- zinc metasilicate (space group C2/m), (100) surface plane, 11.8 Å film: PBE electron affinity 5.01 eV
- ordered Sc0.5In0.5N (space group Cmmm): PET-OMAD-S (machine-learned potential) volume 11.9 Å³/atom
- nickel(II) oxide (space group R-3m), Cl_O, 1 in 14: PBEsol lattice constant a 2.961 Å, lattice constant c 7.170 Å, mean distance from the doped site to its 6 nearest neighbours 2.239 Å, change in volume per atom 3.837 %
- NbVO5 (space group Cm), (010) surface plane, 3.7 Å film: HSE06 computed smallest direct gap 3.777 eV
- ordered Ta0.5Nb0.5S2 (space group P2/m): RPBE (remark: doubtful: it includes the strain energy of another functional's geometry) energy of formation -0.86 eV/atom
- GeBi2Sb2S7 (space group P3m1), neutral H_i, 36-atom cell: r2SCAN+rVV10 (remark: doubtful: the moment doesn't fit the electron count, so bands are partly filled on this k-mesh) net spin moment of the cell 0.625 μB, largest spin moment on one atom 0.063 μB
- PbO-type iron(II) telluride, two-dimensional (2D) nanosheet, 2 layers: PBE+D3(BJ) cleavage energy 0.62 J/m2
- titanium nitride, (110)-oriented film, about 8 Å thick, with Ta for the outermost Ti: PBE+rVV10L density of states within about 0.2 eV of the Fermi level 0.579 states/eV per atom